Computed values

hydroxylated m-ZrO2(-111) at a bridging OH coverage of 4.5 nm⁻², surface O atom (bonded to Zr, and to Zr of the adsorbate; 0.4 Å above the adsorbate-free surface's top heavy atom) beside the adsorbed product of the step O-Zr(C5H5)(NMe2)2* + O3 → O-Zr(NMe2)2(C5H5O3)* (earlier: ZrCp(NMe2)3 binds at O-H and loses NMe2 as HNMe2), coverage 0.75 per nm² by r2SCAN+rVV10 (remark: the product may have lower forms) => bond length O-Zr 2.06 Å, bond length O-Zr (to the adsorbate) 1.89 Å